crystal, case, functional, remark, ΔBE(In 3d) relative to the In mean in the defect-free film [eV]
a-InGaZnO4 (cooling rate 3 K/ps), "In atom (neighbours O at 2.07, 2.08, 2.14, 2.21, 2.38 and 2.38 Å; nearest metal Zn at 3.07 Å; 2.69 Å from the defect) at interstitial H (charge +1; as a hydroxyl; nearest metals Ga at 2.5 Å, Ga at 2.5 Å, In at 2.7 Å, In at 2.7 Å and In at 3.0 Å)", LAK ΔSCF on r2SCAN geometries, "not checked against measurements; a learned potential made the glass; without the cell's charged background, about 0.2 eV higher per unit of positive charge", 0.26